First-principles data

With PBEsol + transition-state theory with r²SCAN vibrations, we obtain for the Rh adatom on Al/Rh-terminated CsCl-type RhAl(110) (ideal cut) (remark: the same calculation in r2SCAN missed its lab check on pure metals' adatoms; uses lower magnetic states in which it wasn't relaxed) a log10 of the defect diffusivity along [001] in cm²/s at 300 °C of -9.6, a log10 [δ_sD_s (cm³/s)] along [001], 100 °C, stoichiometric compound of -50.1, a log10 [δ_sD_s (cm³/s)] along [001], 300 °C, stoichiometric compound of -35.9 and a log10 [δ_sD_s (cm³/s)] along [001], 400 °C, stoichiometric compound of -31.9.
Calculations on Sc at the Σ11 (113)[1-10] symmetric tilt grain boundary in fcc Rh (replacing Rh, 8.35 solute atoms per nm²) with LAK + Landauer transport (remark: the same calculation in r2SCAN missed its lab check on pure metals' clean boundaries; may not be converged) yield a change in specific resistance relative to the clean grain boundary of 0.772 fΩ m², an ASR (area-specific resistance) of 0.958 fΩ m², a mean electron reflectivity of 69.5 % and a Landauer conductance per unit cross-sectional area of 0.7252 ×10¹⁵ S/m².
With RPBE on rescaled r²SCAN geometries, we obtain for a free-standing 2.33 nm thick (110) film of IrAl (space group Pm-3m) (11 atomic layers, 300 K, current along [001]) (remark: not checked against measurements) a ballistic conductance per unit width for a Fermi level shift of -0.2 eV of 15.0 G₀/nm, a ballistic conductance per unit width for a Fermi level shift of -0.1 eV of 13.8 G₀/nm, a ballistic conductance per unit width for a Fermi level shift of +0.1 eV of 12.9 G₀/nm and a ballistic conductance per unit width for a Fermi level shift of +0.2 eV of 13.5 G₀/nm.
With ωB97M-V//r²SCAN+rVV10, we obtain for tetrakis(tert-butoxo)hafnium adsorbed on a full inhibitor layer of (dimethylamino)trimethylsilane (bound by SiMe3(NMe2) + H* → SiC3H9* + C2H7N; 2.5 per nm²) on amorphous HfO₂ surface with an OH density of 6.7 nm⁻² (cell footprint 1.19 nm²) (remark: not checked against measurements; crowded by its periodic images; one patch of a glass that a learned potential made) an energy change on adsorption of the intact molecule (negative if bound) of -1.14 eV.
With a collision-limit estimate on r²SCAN-D4//PBE0-D3(BJ), we obtain for the gas-phase reaction WCl5(NH3) → WCl5 + NH3 (remark: not checked against measurements; spin-orbit coupling is treated only roughly) a maximum possible log10 k∞ at 200 °C, k∞ in s⁻¹ of 4.6, a maximum possible log10 k∞ at 300 °C, k∞ in s⁻¹ of 6.7 and a maximum possible log10 k∞ at 400 °C, k∞ in s⁻¹ of 8.2.
Calculations on breakdown of Mo(C₂H₅)I₃ already adsorbed on molybdenum (110) into MoI₃* and C₂H₅* with rev-vdW-DF2 (remark: this method puts whole depositions too far uphill; a bond is so stretched that an adsorbate may be little more than its pieces) yield a ΔEr (each adsorbed species calculated separately) of -0.46 eV.
With HSE06 ΔSCF on r²SCAN+rVV10 geometries, we obtain for a Hf atom (in C13H17HfO; bonded to O and 10 C, and to N of the surface) of the adsorbed product of the step N-H* + Hf(MeCp)2Me(OMe) → N-Hf(MeCp)2(OMe)* + CH4 on Si₃N₄(0001) (β phase, NH₂: 6.0 nm⁻², NH: 6.0 nm⁻²) (θ = 0.67 nm⁻²) (remark: its lab check passed, but had no case like this; its calibration, in a metal, may not carry over; the product may have lower forms; less sure for a transition metal in a compound) a Hf 4f7/2 BE (vs. E_vac of the adsorbate-free surface, one-point calibration to experiment) of 20.17 eV.
With HSE06 on r²SCAN geometries, we obtain for an In atom (bonded to 5 O; 2.62 Å from the defect) at an O vacancy (charge +2; the missing O was bonded to 2 In, 1 Ga and 1 Zn; nearest metals In at 1.9 Å, Zn at 2.0 Å, Ga at 2.4 Å, In at 2.6 Å and Zn at 3.2 Å) in amorphous In-Ga-Zn oxide (In:Ga:Zn = 1:1:4) (remark: such values missed their lab check, which had only other elements; a learned potential made the glass) a ¹¹⁵In NMR quadrupolar coupling parameter C_Q of -491 MHz.
With HSE06-D3(BJ)//r²SCAN+rVV10 with a CCSD(T) cluster correction, we obtain for the etch step (*Si)(*SiH)SiF2 + HCl(g) → (*Si)SiClF2 + *SiH2 (HCl breaking the Si-Si chain bond; once the site has reacted with 1 HF) on hydrogen-terminated silicon (110) with one Si-H bond per top-layer atom (computational cell spanning 1.25 nm² in the surface plane) (remark: not checked against measurements) an E_ads = E(surface + reactant) − E(surface) − E(reactant) of -0.19 eV and a ΔE (separated reactants → product) of 0.06 eV.
With transition-state theory on r²SCAN+rVV10, we obtain for the reaction F* + H* → HF(g) (recombinative desorption) at neighbouring atoms of two dimers in one row (Ge-F and Ge-H) on otherwise H-covered Si(001)-2×1 (2.36 nm² cell) (remark: this method missed its lab check on barriers; a state with two lone dangling bonds may have a lower, spin-polarized form; the products lie above the transition state) a decadic logarithm of the kinetic constant for passing over the barrier, k in s⁻¹, at 400 °C of -0.5, a decadic logarithm of the kinetic constant for passing over the barrier, k in s⁻¹, at 600 °C of 2.6, a decadic logarithm of the kinetic constant for passing over the barrier, k in s⁻¹, at 800 °C of 4.6 and a decadic logarithm of the kinetic constant for passing over the barrier, k in s⁻¹, at 1000 °C of 6.0.
With DFT-PBEsol, we obtain for In-doped wurtzite AlN with In on 16.7% of cation sites ((0001) layer, -1% biaxial strain, one quasi-random Al₄₀In₈N₄₈ structure, lowest polarization-inversion path found with no constraint on the path, 48 formula units) (remark: not checked against measurements) a polarization reversal barrier of 98.9 meV per formula unit.
Calculations on gaseous AsO2H (name: hydridodioxoarsenic) with ωB97M-V//ωB97X-D3(BJ) yield a change in cation energy upon geometry optimization from the neutral structure of -0.43 eV and an energy of the relaxed anion relative to the anion at the neutral geometry of -1.33 eV.